We ran r2SCAN+rVV10 on Hf(HPO4)2·H2O (space group P21/c) and found that its cohesive energy Ec including the spin-orbit interaction is 5.25 eV atom⁻¹.
We ran r2SCAN on monoclinic Lu5Os2O12 (space group C2/m) and found that its cohesive energy Ec including the spin-orbit interaction is 6.66 eV atom⁻¹.
We ran r2SCAN+rVV10 on triclinic Zn2OsCl8 (space group P-1) and found that its cohesive energy Ec including the spin-orbit interaction is 3.05 eV atom⁻¹.
When monoclinic Rb2IrCl2F4 (space group C2/m) is calculated with r2SCAN, the cohesive energy Ec including the spin-orbit interaction is 3.64 eV atom⁻¹.
We ran r2SCAN on tetragonal PtSO4 (space group P4_2/m) and found that its cohesive energy Ec including the spin-orbit interaction is 4.22 eV atom⁻¹.
We ran r2SCAN+rVV10 on tetragonal Na2WS4 (space group I-42m) and found that its cohesive energy Ec including the spin-orbit interaction is 4.14 eV atom⁻¹.
When OsNF3 (space group Cmcm) is calculated with r2SCAN+rVV10, the cohesive energy Ec including the spin-orbit interaction is 4.54 eV atom⁻¹.
We ran r2SCAN on orthorhombic CaHf(PO4)2 (space group Pnma) and found that its cohesive energy Ec including the spin-orbit interaction is 6.22 eV atom⁻¹.
We ran r2SCAN+rVV10 on Rb2OsOCl5 (space group I4mm) and found that its cohesive energy Ec including the spin-orbit interaction is 3.63 eV atom⁻¹.
When monoclinic KScW2O8 (space group C2/c) is calculated with r2SCAN, the cohesive energy Ec including the spin-orbit interaction is 6.27 eV atom⁻¹.
When K2Os3NbO12 (space group C2) is calculated with r2SCAN, the cohesive energy Ec including the spin-orbit interaction is 5.29 eV atom⁻¹.
When monoclinic K5Hf2F13 (space group C2/m) is calculated with r2SCAN, the cohesive energy Ec including the spin-orbit interaction is 5.03 eV atom⁻¹.
When cubic K2HfWO6 (space group Fm-3m) is calculated with r2SCAN, the cohesive energy Ec including the spin-orbit interaction is 6.02 eV atom⁻¹.
When K2TaO3F (space group I4mm) is calculated with r2SCAN, the cohesive energy Ec including the spin-orbit interaction is 5.58 eV atom⁻¹.
We ran r2SCAN on trigonal MnPt2O6 (space group P-31m) and found that its cohesive energy Ec including the spin-orbit interaction is 4.35 eV atom⁻¹.
When C12H28O4P2PtS4 (space group P-1) is calculated with r2SCAN+rVV10, the cohesive energy Ec including the spin-orbit interaction is 4.19 eV atom⁻¹.